Computed values

crystal & system & functional & remark & lower limit of log10 of the uptake rate on Ru(0001) over that on SiOCH (250 °C) & lower limit of log10 of the uptake rate on Ru(0001) over that on SiOCH (350 °C) & upper limit of log10 of the uptake rate on Ru(0001) over that on SiOCH (250 °C) & upper limit of log10 of the uptake rate on Ru(0001) over that on SiOCH (350 °C) \\
\hline
bare Ru(0001) versus methylated amorphous SiO2 (a model of SiOCH), with 2.8 Si-CH3 and 1.4 OH per nm² & initial uptake of tricarbonyl(2,3-dimethylbutadiene)ruthenium after the inhibitor 3-hexyne (100 Pa; a layer with a one-molecule gap in each cell wherever it stays), precursor at 10 Pa & transition-state theory on optB88-vdW//r2SCAN+rVV10 (no better than guessing on published processes) & r2SCAN+rVV10 missed its lab check on sticking probabilities; first steps on ideal surfaces, not a film's selectivity; one patch of a glass that a learned potential made; the limits are for a further step that takes 1 s or no time; the slab may have a lower form; this approach missed its lab check on selectivity; uptake on Ru(0001) is rough; uptake on SiOCH may be too low & -5.5 & -4.6 & -3.6 & -2.1 \\